First-principles data

compound; space group; system; theory; remark; result
triclinic Cu₂C₃S₃; P-1, No. 2; lead-for-sulfur substitution (site 1 of 3), 1 of 12 replaced; r²SCAN; -; D(E) averaged from about 0.4 eV below to about 0.4 eV above EF 0.164 states/eV per atom
tetragonal La₂Ni₃Zn₅; P-4m2, No. 115; neutral nickel vacancy (4-fold site), 30-atom host supercell; HSE06; -; D(E) averaged from about 0.4 eV below to about 0.4 eV above EF 0.433 states/eV per atom
orthorhombic Co₅PdNi₆; Cmmm, No. 65; neutral cobalt vacancy (site 2 of 3), 36-atom host supercell; HSE06; -; "D(E) averaged from about 0.4 eV below to about 0.4 eV above EF 0.307 states/eV per atom; near-EF spin polarization -36.50 %; total spin moment per cell 42.67 Bohr magnetons; maximum local spin moment 2.252 Bohr magnetons"
CaAg2TeSe4; Imma; neutral Te-on-Ca antisite, 32-atom cell; HSE03; -; D(E) averaged from about 0.4 eV below to about 0.4 eV above EF 0.212 states/eV per atom
monoclinic Au₄Ag₇Sb; C2/m, No. 12; neutral interstitial nitrogen atom, 36-atom host supercell; r²SCAN; -; D(E) averaged from about 0.4 eV below to about 0.4 eV above EF 0.251 states/eV per atom
tetragonal Ti₄BTe₂; I4/m, No. 87; neutral interstitial boron, 28-atom host supercell; HSEsol; -; D(E) averaged from about 0.4 eV below to about 0.4 eV above EF 0.456 states/eV per atom
triclinic Ge₂Si₃C₅; P1, No. 1; -; GGA-PBEsol; -; D(E) averaged from about 0.4 eV below to about 0.4 eV above EF 0.143 states/eV per atom
triclinic ZnInGa; P-1, No. 2; -; GGA-PBEsol; -; D(E) averaged from about 0.4 eV below to about 0.4 eV above EF 0.344 states/eV per atom
tetragonal TiPtAl₂; P4/mmm, No. 123; -; mTASK; doubtful: the average over energy may be far from the value at the Fermi level itself, and can even change the other way; D(E) averaged from about 0.4 eV below to about 0.4 eV above EF 0.329 states/eV per atom
cubic Co₇Cu; Fm-3m, No. 225; gold-for-copper substitution, 1 of 4 replaced; r²SCAN; -; "D(E) averaged from about 0.4 eV below to about 0.4 eV above EF 0.910 states/eV per atom; near-EF spin polarization -71.31 %; total spin moment per cell 51.56 Bohr magnetons; maximum local spin moment 1.942 Bohr magnetons"
monoclinic ZrTi₂SnS₈; P2/m, No. 10; neutral sulfur vacancy (site 3 of 4), 24-atom host supercell; rVV10; -; D(E) averaged from about 0.4 eV below to about 0.4 eV above EF 0.216 states/eV per atom
famatinite Cu₃SbS₄; I-42m, No. 121; ruthenium-for-antimony substitution, 1 of 4 replaced; GGA-PBEsol; -; D(E) averaged from about 0.4 eV below to about 0.4 eV above EF 0.359 states/eV per atom
monoclinic Mg₉LaSc₂; C2/m, No. 12; neutral magnesium vacancy (10-fold site), 36-atom host supercell; r²SCAN; -; D(E) averaged from about 0.4 eV below to about 0.4 eV above EF 0.858 states/eV per atom
triclinic Pt₃Cu₄Sn; P-1, No. 2; -; HISS; -; D(E) averaged from about 0.4 eV below to about 0.4 eV above EF 0.217 states/eV per atom
Sc2RhGa3; P63/mmc; -; r2SCAN+rVV10; -; D(E) averaged from about 0.4 eV below to about 0.4 eV above EF 0.535 states/eV per atom
tetragonal Mo₂RhPt; P4/mmm, No. 123; -; r2SCAN+rVV10+SOC; -; D(E) averaged from about 0.4 eV below to about 0.4 eV above EF 0.674 states/eV per atom
hexagonal Ca₃Mg₄; P6₃/m, No. 176; -; TM; -; D(E) averaged from about 0.4 eV below to about 0.4 eV above EF 0.787 states/eV per atom
cubic Mg₂Th; Fd-3m, No. 227; neutral thorium on the magnesium site, 24-atom host supercell; HSE06; -; D(E) averaged from about 0.4 eV below to about 0.4 eV above EF 0.836 states/eV per atom
Y6NiIn2; P-62m; Lu substituting for Y (14-fold site), 1 in 18; rev-vdW-DF2; -; D(E) averaged from about 0.4 eV below to about 0.4 eV above EF 1.328 states/eV per atom
tetragonal Zn₃Al; P4/mmm, No. 123; -; GGA-PBEsol; -; D(E) averaged from about 0.4 eV below to about 0.4 eV above EF 0.310 states/eV per atom
hexagonal MoVS₂Se₂; P-6m2, No. 187; neutral molybdenum on the selenium site, 24-atom host supercell; r²SCAN; doubtful; "D(E) averaged from about 0.4 eV below to about 0.4 eV above EF 0.376 states/eV per atom; near-EF spin polarization 6.41 %; total spin moment per cell 3.786 Bohr magnetons; maximum local spin moment 2.230 Bohr magnetons"
trigonal HfSnTe₄; P3m1, No. 156; lead-for-tin substitution, 1 of 4 replaced; r2SCAN+rVV10; -; D(E) averaged from about 0.4 eV below to about 0.4 eV above EF 0.318 states/eV per atom
monoclinic Mo₄As₃P; Pm, No. 6; neutral interstitial arsenic, 32-atom host supercell; OFR2; -; D(E) averaged from about 0.4 eV below to about 0.4 eV above EF 0.620 states/eV per atom
tetragonal W₂RuPt; I4/mmm, No. 139; neutral platinum on the tungsten site, 32-atom host supercell; GGA-PBEsol; -; D(E) averaged from about 0.4 eV below to about 0.4 eV above EF 0.536 states/eV per atom
hexagonal CoNi₂InSb; P-6m2, No. 187; tin-for-indium substitution, 1 of 6 replaced; GGA-PBEsol; -; "D(E) averaged from about 0.4 eV below to about 0.4 eV above EF 0.813 states/eV per atom; near-EF spin polarization -7.47 %; maximum local spin moment 0.250 Bohr magnetons"
trigonal MgRh₂Zn₃Si₂; P3m1, No. 156; arsenic-for-silicon substitution (site 1 of 2), 1 of 8 replaced; r²SCAN; -; D(E) averaged from about 0.4 eV below to about 0.4 eV above EF 0.176 states/eV per atom
La2Pd2Pb; P4/mbm; Sn substituting for Pb, 1 in 6; GGA-PBEsol; -; D(E) averaged from about 0.4 eV below to about 0.4 eV above EF 0.605 states/eV per atom
Sc10Sn3Sb3; P-62m; neutral Sb vacancy, 32-atom cell; LDA; -; D(E) averaged from about 0.4 eV below to about 0.4 eV above EF 0.987 states/eV per atom
MoMnFeAl; P4mm; Cu substituting for Mn, 1 in 8; r²SCAN; -; D(E) averaged from about 0.4 eV below to about 0.4 eV above EF 0.518 states/eV per atom
tetragonal Sc₁₂TiAl₃; P4/mmm, No. 123; tantalum-for-scandium substitution (site 1 of 5), 1 of 24 replaced; GGA-PBEsol; -; D(E) averaged from about 0.4 eV below to about 0.4 eV above EF 1.274 states/eV per atom
TaNi5; Cmmm; Ti substituting for Ta, 1 in 6; HSE12; -; D(E) averaged from about 0.4 eV below to about 0.4 eV above EF 0.383 states/eV per atom
monoclinic Ti₃CuGa₃; C2/m, No. 12; -; r²SCAN; -; D(E) averaged from about 0.4 eV below to about 0.4 eV above EF 0.666 states/eV per atom